Computed values

formula & system & functional & remark & E_B, positive when bound, relative to interstitial H 4.5 Å deep in amorphous Al₂O₃, E_F = E_VBM of amorphous InGaZn₄O₇ [eV] & H dissociation energy to interstitial H 4.5 Å into a-Al₂O₃, E_F at mid-gap of a-InGaZn₄O₇ [eV] & energy to release H to an interstitial site 4.5 Å into amorphous Al₂O₃, Fermi level at the CBM of amorphous InGaZn₄O₇ [eV] \\
\hline
an O vacancy with added H near the interface of amorphous Al2O3 on amorphous InGaZn4O7 & 1.9 Å into the amorphous Al2O3 from interface 1 & DFT (r2SCAN) & one site in one model; a lower structure may be missing; the passivant doesn't stay bonded at the defect; not checked against measurements & -0.46 & -0.46 & -0.46 \\